Computed values

| formula | symmetry | theory | shear modulus [GPa] | Young's modulus [GPa] |
|---|---|---|---|---|
| CaNa2Si4 | R-3m | r2SCAN+rVV10 | 19 | 47 |
| BiSnRa4 | I4mm | r²SCAN | 13 | 32 |
| V2PbBaO7 | P2_1/c | r2SCAN+rVV10 | 26 | 66 |
| ZnCdHg2Br8 | R3m | r2SCAN+rVV10 | 8 | 21 |
| WTa9 | Cmme | r²SCAN | 70 | 190 |
| RuC | F-43m | GGA-PBEsol | 59 | 165 |
| HfY2N3 | C2/m | r²SCAN | 151 | 364 |
| LiCd3 | Pm-3m | DFT-LDA | 18 | 50 |
| V3AlO6F2 | Pmmn | r2SCAN+U | 91 | 229 |
| Ca2Sr2Li2Ge2Te4Se3 | R-3m | r2SCAN+rVV10 | 15 | 39 |
| VNbTe2Cl6O2F8 | Cm | r2SCAN+rVV10 | 12 | 31 |
| Au8Mg6La3Ca3LiTe6 | P4/nmm | GGA-PBEsol | 26 | 67 |
| Al2Zn2Y3Si4P | R3m | r²SCAN | 50 | 126 |
| SnSm3LiSe3S4 | P6_3 | r²SCAN | 29 | 74 |
| BeCo2Fe | Fm-3m | r²SCAN | 90 | 235 |
| GaSi2Se | P3m1 | r2SCAN+rVV10 | 29 | 71 |